Calculations on the etch step (*O)SiF3 + FNO(g) → *ONO + SiF4(g) (FNO breaking the last Si-O back bond; once the site has reacted with 2 HF) on α-cristobalite SiO<sub>2</sub>(101) with a surface F concentration of 4.9 × 10¹⁴ atoms/cm² (lateral cell size: 1.63 nm²) with HSE06-D3(BJ)//r2SCAN+rVV10 with a ωB97M-V cluster correction (remark: r2SCAN+rVV10 missed its lab check on barriers; a lower path may exist) yield an E<sub>act</sub> (adsorbed reactants → TS) of 0.75 eV, a transition state energy E<sub>TS</sub> referenced to the free reactants of 0.33 eV and an E<sub>a</sub>,rev (from adsorbed products) of 0.50 eV. Calculations on the etch step I(g) → I (on its neighbour Si), with the surface's Si-Si parted (the first reaction of I• near the Si-Si chain bond of (*Si)(*SiH)2SiI) on Si(110) with every top Si atom bearing a single H (in-plane supercell area: 1.25 nm2) with r2SCAN+rVV10 (remark: this method missed its lab check on barriers; a barrierless path may exist; another bond may react more easily; semilocal DFT tends to lower or remove radicals' barriers) yield an E(TS) − E(adsorbed state) of 0.21 eV and an activation barrier in the reverse direction of 0.13 eV. Calculations on the reaction O-H* + Mo(NMe2)4 → O-Mo(NMe2)3* + HNMe2 (Mo(NMe2)4 = tetrakis(dimethylamido)molybdenum) on (0001) surface of wurtzite CoO bearing 5.7 bridging OH groups per square nanometre, representing cobalt native oxide (1.40 nm² periodic slab model) with HSE06-D3(BJ)//r2SCAN+rVV10 (remark: r2SCAN+rVV10 missed its lab check on barriers; a spin crossing wasn't calculated; an electron probably moves on adsorption; includes a rearrangement of the surface) yield a surface reaction barrier starting from the adsorbed state of -0.07 eV. With r2SCAN+rVV10, we obtain for the reaction Cl* + H* → HCl(g) (recombinative desorption) at the two atoms of one dimer (Ge-Cl and Ge-H) on otherwise H-covered Si(001)-2×1, with its top two layers of Ge (2.36 nm² simulation cell) (remark: this method missed its lab check on barriers) an activation energy of 1.83 eV, an E<sub>a</sub>,rev (from adsorbed products) of 0.02 eV and an overall activation energy, largest rise from any state to a later one, with desorption included of 2.13 eV. Calculations on the reaction Si(nBu)(OH)3 → Si(nBu)(OH)2* + OH* (Si(nBu)(OH)3 = butyltrihydroxysilane) on amorphous HfO<sub>2</sub> surface with an OH density of 6.7 nm⁻² (1.19 nm² periodic slab model) with ωB97M-V//r2SCAN+rVV10 (remark: r2SCAN+rVV10 missed its lab check on barriers; one patch of a glass that a learned potential made; other bonds change too) yield a surface reaction barrier starting from the adsorbed state of 0.77 eV and a ΔE<sub>TS</sub> (vs. separated reactants) of -1.20 eV. With HSE06-D3(BJ)//r2SCAN+rVV10, we obtain for the etch step (*N)SiF3 + H2O(g) → *NH + SiF3(OH)(g) (H2O breaking the last Si-N back bond; once the site has reacted with 2 HF) on non-crystalline Si<sub>3</sub>N<sub>4</sub> with areal densities of 4.3 fluorine atoms/nm² and 4.3 NH groups/nm² (scission of the 1.68 Å bond at the Si with starting bonds Si-F 1.57, 1.57, 1.58 Å and Si-N 1.68 Å, in-plane cell area 1.16 nm²) (remark: r2SCAN+rVV10 missed its lab check on barriers; a higher saddle may lie on the way; its edge-sharing tetrahedra may be unusually reactive; one patch of a glass that a learned potential made; one site of one small amorphous model; the reference surface relaxed to a lower form; the surface is metastable, as it has a lower form) an E<sub>act</sub> (adsorbed reactants → TS) of 1.40 eV, a transition state energy E<sub>TS</sub> referenced to the free reactants of 0.74 eV and an E<sub>a</sub>,rev (from adsorbed products) of 1.13 eV. Calculations on the reaction Ge2H6 → GeH2(GeH3)* + H* on adsorbate-free Ge(100) with p(2×2) dimer buckling (1.28 nm² periodic slab model) with optB88-vdW//r2SCAN+rVV10 (remark: r2SCAN+rVV10 missed its lab check on barriers; a lower path may exist) yield a surface reaction barrier starting from the adsorbed state of 0.54 eV and a ΔE<sub>TS</sub> (vs. separated reactants) of -0.06 eV. Calculations on the reaction CH3Cl(g) → CH3* + Cl* (dissociative adsorption) at two neighbouring top atoms (bare C and bare C) on 4H-polytype SiC(000-1) otherwise covered by H (0.98 nm² simulation cell) with r2SCAN+rVV10 (remark: this method missed its lab check on barriers; a higher saddle may lie on the way; a spin crossing wasn't calculated) yield a barrier height referenced to the adsorbed state of 1.12 eV, a relative energy of the transition state (zero = separated reactants) of 0.84 eV, a ΔE‡_rev of 4.32 eV and an overall reaction barrier, maximum energy rise from any state to a subsequent state of 1.12 eV. Calculations on the reaction O-H* + SiH4 → O-SiH3* + H2 (first ligand exchange) on hydroxyl-terminated α-Al<sub>2</sub>O<sub>3</sub>(0001), 15.3 bridging OH per nm² (1.37 nm² simulation cell) with r2SCAN+rVV10 (remark: this method missed its lab check on barriers) yield a barrier height referenced to the adsorbed state of 1.55 eV, a relative energy of the transition state (zero = separated reactants) of 1.25 eV, an E<sub>a</sub>,rev (from adsorbed products) of 0.62 eV and an overall activation energy, largest rise from any state to a later one, with desorption included of 1.55 eV.